Computed values

| crystal | functional | minimum adsorbate–surface Ti–N distance [angstrom] | d_min(Ti_ads-Ti_surf) [angstrom] | minimum adsorbate–surface C–Ti distance [angstrom] | longest Ti-C bond length in the adsorbate [angstrom] | longest carbon-carbon bond length in the adsorbate [angstrom] |
|---|---|---|---|---|---|---|
| Ti(CH3)Cp adsorbed on N/Ti-terminated TiN(100) | rev-vdW-DF2 | 1.93 | 2.89 | 2.43 | 2.43 | 1.44 |